Computed values

Task: estimate the r2SCAN+rVV10 result for C12H12CdO6 (C2/c).
Answer: number of electrons in occupied 2p states per O atom 4.9 and occupied O 2p band centre relative to the VBM -3.67 eV

Q: What does r²SCAN give for K3Cu3P2 (R-3m, rhombohedral)?
A: The number of electrons in occupied 3p states per K atom is 6.0, the occupied K 3p band centre relative to the VBM is -14.57 eV, the number of electrons in occupied 3d states per Cu atom is 9.8, the occupied Cu 3d band centre relative to the VBM is -2.13 eV, the number of electrons in occupied 3p states per P atom is 4.5 and the occupied P 3p band centre relative to the VBM is -2.09 eV.

Q: What does r2SCAN+rVV10 give for Ba10N5ICl4 (R-3m)?
A: The number of electrons in occupied 5p states per Ba atom is 5.9, the occupied Ba 5p band centre relative to the VBM is -12.62 eV, the number of electrons in occupied 2p states per N atom is 4.8, the occupied N 2p band centre relative to the VBM is -0.49 eV, the number of electrons in occupied 5p states per I atom is 5.7 and the occupied I 5p band centre relative to the VBM is -3.26 eV.

Task: estimate the r²SCAN result for Ti2CSe (R3m, rhombohedral).
Answer: number of electrons in occupied 3d states per Ti atom 2.9, titanium 3d band centre (filled states only, Fermi level at zero) -3.04 eV, number of electrons in occupied 2p states per C atom 3.4, carbon 2p band centre (filled states only, Fermi level at zero) -3.72 eV, number of electrons in occupied 4p states per Se atom 4.6 and selenium 4p band centre (filled states only, Fermi level at zero) -4.76 eV

Q: What does r²SCAN give for SrPd2ZnAl (I-4m2)?
A: The number of electrons in occupied 4d states per Pd atom is 9.5, the palladium 4d band centre (filled states only, Fermi level at zero) is -3.33 eV, the number of electrons in occupied 3d states per Zn atom is 10, the zinc 3d band centre (filled states only, Fermi level at zero) is -7.38 eV, the number of electrons in occupied 3p states per Al atom is 2.4 and the aluminum 3p band centre (filled states only, Fermi level at zero) is -3.02 eV.

Task: estimate the r²SCAN result for V4SiC2 (Cmcm).
Answer: number of electrons in occupied 3d states per V atom 3.9, vanadium 3d band centre (filled states only, Fermi level at zero) -2.74 eV, number of electrons in occupied 3p states per Si atom 3.0, silicon 3p band centre (filled states only, Fermi level at zero) -3.91 eV, number of electrons in occupied 2p states per C atom 3.3 and carbon 2p band centre (filled states only, Fermi level at zero) -4.51 eV

Q: What does r²SCAN give for potarite (PdHg) (P4/mmm, tetragonal)?
A: The number of electrons in occupied 4d states per Pd atom is 9.6, the palladium 4d band centre (filled states only, Fermi level at zero) is -2.62 eV, the number of electrons in occupied 5d states per Hg atom is 9.9 and the mercury 5d band centre (filled states only, Fermi level at zero) is -7.74 eV.

Task: estimate the r²SCAN result for titanium pyrophosphate (TiP2O7) (P2_1/c, monoclinic).
Answer: number of electrons in occupied 3d states per Ti atom 1.9, occupied Ti 3d band centre relative to the VBM -3.84 eV, number of electrons in occupied 3p states per P atom 1.0, occupied P 3p band centre relative to the VBM -5.31 eV, number of electrons in occupied 2p states per O atom 5.0 and occupied O 2p band centre relative to the VBM -2.90 eV

Task: estimate the r²SCAN result for ZrCuAl (Imm2, orthorhombic).
Answer: number of electrons in occupied 4d states per Zr atom 3.1, zirconium 4d band centre (filled states only, Fermi level at zero) -1.83 eV, number of electrons in occupied 3d states per Cu atom 9.7, copper 3d band centre (filled states only, Fermi level at zero) -3.34 eV, number of electrons in occupied 3p states per Al atom 2.6 and aluminum 3p band centre (filled states only, Fermi level at zero) -2.39 eV

Task: estimate the r2SCAN+rVV10 result for C14H10Cl2N4 (C2/c, monoclinic).
Answer: number of electrons in occupied 3p states per Cl atom 5.0 and occupied Cl 3p band centre relative to the VBM -4.05 eV

Q: What does r²SCAN give for Fe3InSn5 (P6/mmm, hexagonal)?
A: The number of electrons in occupied 3d states per Fe atom is 6.8, the iron 3d band centre (filled states only, Fermi level at zero) is -2.79 eV, the number of electrons in occupied 5s states per In atom is 1.7, the indium 5s band centre (filled states only, Fermi level at zero) is -4.26 eV, the number of electrons in occupied 5p states per In atom is 1.2 and the indium 5p band centre (filled states only, Fermi level at zero) is -4.06 eV.

Task: estimate the r2SCAN+rVV10 result for C15H12N2O2S (P2_1, monoclinic).
Answer: number of electrons in occupied 2p states per N atom 3.4, occupied N 2p band centre relative to the VBM -6.66 eV, number of electrons in occupied 3p states per S atom 4.4 and occupied S 3p band centre relative to the VBM -1.53 eV